When migration of the nitrogen interstitial in cubic niobium (Im-3m, #229) (at the highest saddle for diffusion in three dimensions, N next to 4 Nb) is calculated with r²SCAN, the lower vibrational energy ħω of N perpendicular to the migration path (host atoms fixed) is 66 meV and the higher N vibrational frequency ħω normal to the jump path in a rigid host lattice is 66 meV.